α-AlF3(01-12) at the pentacoordinated surface site, ligand transfer F* + Al(C2H5)3 → C2H5* + AlF(C2H5)2, which hands C2H5 to a top Al atom (originally bonded to 5 F), 1.92 nm² surface cell; r2SCAN+rVV10 (remark: the product has a lower form); length of the C–Al bond formed in the reaction, in the product geometry 1.98 Å